Simulation summary

Compound; Symmetry; System; Functional; Remark; Result
α-quartz silica; -; silver substituting for silicon (Ag_Si), charge 0, spin 1/2, about C2 symmetry, nucleus: Si with 4 O at 1.60 to 1.62 Å, 3.6 Å from the atom with the most spin, mean of 2 alike; PBEsol on HSE06 geometries; HSE06, which gave the structure, may spread the hole too far; net spin on the atom (in its Voronoi cell) 0.002 electrons
pristine IrO2(110) surface; -; etch step CH3F(g) → CH3 (on 1 O) + F (on 1 Ir) (CH3F breaking its C-F bond), 1.20 nm² slab cell; r2SCAN+rVV10; not checked against measurements; "adsorption energy before reaction (negative if bound) -1.13 eV; reaction energy (from the separated reactants to the product) -2.49 eV"
O vacancy with added F near the interface of amorphous Al2O3 on β-Ga2O3(-201); -; z = 1.1 Å into amorphous Al2O3, with z = 0 at interface 1; r2SCAN; "one site in one model; shallow levels aren't counted"; stable charge across the gap of β-Ga2O3 1 e
V_O in a-In-Ga-Zn-O (In:Ga:Zn = 4:2:3); -; EF = E_CBM, μ = ½E(O2); r2SCAN; "a learned potential made the glass; not checked against measurements"; "standard deviation over samples of the formation energy at the most stable site (charge +2) 0.13 eV; standard deviation over samples of the formation energy at the most stable site (charge 0) 0.22 eV"
SiHCl adsorbed on Si-terminated ZrSi2(021) (axes c < a < b); -; -; optB88-vdW//rev-vdW-DF2; "the same calculation in rev-vdW-DF2 missed its lab check; some starts fell apart, so it may be short-lived"; formation energy (against SiH4(g), HCl(g) and H2(g)) -1.61 eV
amorphous indium gallium zinc oxide with an atomic ratio of In:Ga:Zn = 1:1:2; -; "O atom (bonded to 2 In and 2 Zn; 3.07 Å from the defect) at an O vacancy holding one H (charge +1; as H on metal; the missing O was bonded to 2 In and 2 Zn; nearest metals Zn at 1.9 Å, In at 2.1 Å, In at 2.5 Å, Zn at 3.0 Å and Ga at 3.4 Å)"; r2SCAN; "such values missed their lab check; a learned potential made the glass"; "quadrupole coupling C_Q of ¹⁷O -2.29 MHz; field-gradient asymmetry η 0.57"
solid Ir(C5Me5)(C6H6); -; molecular crystal, space group P-1, 4 formula units per primitive cell; PBE0-D4//rev-vdW-DF2; the same calculation in rev-vdW-DF2 missed its lab check on differences between like compounds; "static sublimation energy (no vibrations) 89.6 kJ/mol; sublimation enthalpy at 298 K (estimated as the static energy minus 2RT) 84.6 kJ/mol; D4 dispersion part of the static sublimation energy 108.4 kJ/mol"
pristine W(110); -; ordered monolayer of the amine C8H19N (R-NH2 → RNH2*, R = octyl), 4.04 × 10¹⁴ molecules/cm², 2 per cell; optB88-vdW on rev-vdW-DF2 geometries; not checked against measurements; reaction energy per molecule (from the uncoated surface and the gas, negative if favourable) -1.98 eV
surface step AlCl3* + RhCl3* → AlCl4* + RhCl2* on the Al/Rh-terminated (110) face of RhAl; -; -; optB88-vdW//rev-vdW-DF2; "the same calculation in rev-vdW-DF2 missed its lab check; close to its periodic image, so may depend on the cell's size; an earlier saddle may be higher; further bonds break past the saddle; the top lies below the separated reactants or products"; activation barrier from the separately adsorbed reactants -0.04 eV
SiH2(NHtBu)2 adsorbed on bare Ru(0001); -; coverage 0.63 per nm², reacted: split into SiC8H21N2 (on Ru) and H (on Ru), 1 Si-H bond opened; rev-vdW-DF2; "the same calculation in r2SCAN+rVV10 missed its lab check; other products may be lower"; reactive adsorption energy from the gas (negative if exothermic) -3.83 eV
wurtzite zinc oxide; -; lithium interstitial complexed with magnesium substituting for zinc (Li_i–Mg_Zn), defect charge of +1; r2SCAN; such values missed their lab check; "initial-state O 1s binding-energy shift from the perfect crystal (one atom 0.1 Å from the defect's centre) 0.39 eV; initial-state O 1s binding-energy shift from the perfect crystal (mean over 2 atoms 3.1 Å from the defect's centre, the lower in value of 2 sorts there) 0.53 eV; initial-state O 1s binding-energy shift from the perfect crystal (mean over 2 atoms 3.1 Å from the defect's centre, the higher in value of 2 sorts there) 0.59 eV; initial-state O 1s binding-energy shift from the perfect crystal (mean over 3 atoms 3.2 Å from the defect's centre) 0.10 eV"
amorphous ternary oxide containing gallium and zinc in a mole ratio of 1 to 1; -; "H atom (neighbours Ga at 1.70 Å (which has 3 O), Ga at 1.73 Å (3 O); nearest O at 2.66 and 2.69 Å) at an O vacancy holding one H (charge 0; as H on metal; the missing O was bonded to 2 Ga and 1 Zn; nearest metals Ga at 1.8 Å, Ga at 2.0 Å, Zn at 2.4 Å, Ga at 3.6 Å and Ga at 3.7 Å)"; LAK on r2SCAN geometries; "not checked against measurements; a learned potential made the glass; this form is never the stable one in HSE06"; "isotropic ¹H hyperfine coupling 71.7 MHz; principal ¹H hyperfine value (smallest in size) 64.1 MHz; principal ¹H hyperfine value (middle in size) 65.2 MHz; principal ¹H hyperfine value (largest in size) 85.7 MHz"
single Cu atom on unsupported pristine monolayer hexagonal BN at 4% equibiaxial tensile strain; -; activated state for permeation through the membrane; r2SCAN+rVV10; -; deformation energy of the sheet 7.81 eV
Σ3 [1-10] tilt ATGB in fcc Rh with (7 7 -11) and (-5 -5 13) terminating planes; -; -; RPBE; not checked against measurements; work of separation 3.22 J/m²
niobium; Im-3m; phosphorus interstitial (P_i); r2SCAN; -; "relaxation volume (216-site supercell) 20.6 Å³; distance from the defect atom to the nearest Nb atom 2.30 Å; Bader charge of the P defect atom -1.64 e"
reaction Ge(CF3)(g) + e⁻ → Ge⁻(g) + CF3(g); -; -; ωB97M-V//ωB97X-D3(BJ); not checked against measurements; thermochemical threshold energy at 0 K 1.47 eV